[r2SCAN meta-GGA] AsGaInP (R3m, rhombohedral): bulk modulus B = 68 GPa